## V_O in amorphous Ga-Zn-O (Ga:Zn = 2:1 at. ratio), 168-atom supercell, sample 2
DD-PBE0 + transition-state theory with r²SCAN prefactors results
remark: a learned potential made the glass; not checked against measurements
log10 D (cm²/s) at 100 °C, q = +2: -23.9
log10 D (cm²/s) at 200 °C, q = +2: -18.8
log10 D (cm²/s) at 300 °C, q = +2: -15.5
log10 D (cm²/s) at 400 °C, q = +2: -13.2

## oxygen vacancy (V_O) in amorphous indium gallium zinc oxide with In:Ga:Zn = 1:3:6, 154-atom supercell, sample 5
HSE06 + transition-state theory with r²SCAN prefactors results
remark: a learned potential made the glass; not checked against measurements
log10 D (cm²/s) at 100 °C, q = +2: -22.8
log10 D (cm²/s) at 200 °C, q = +2: -18.2
log10 D (cm²/s) at 300 °C, q = +2: -15.2
log10 D (cm²/s) at 400 °C, q = +2: -13.1